Simulation summary

Crystal & Case & Theory & Remark & log10 of the rate constant in s⁻¹ for reaction from the adsorbed state at 25 °C & log10 of the rate constant in s⁻¹ for reaction from the adsorbed state at 250 °C & log10 of the rate constant in s⁻¹ for reaction from the adsorbed state at 600 °C \\
\hline
α-cristobalite SiO2(101) with 4.9 Si-CH3 per nm² & etch step (*O)3Si(CH3) + HF(g) + NH3(g) → (*O)3SiF + CH4(g) + NH3(g) (HF replacing CH3, with NH3 as the proton's relay), 1.63 nm² cell & transition-state theory on rev-vdW-DF2//r2SCAN+rVV10 & r2SCAN+rVV10 missed its lab check on barriers & -13.1 & -2.4 & 3.3 \\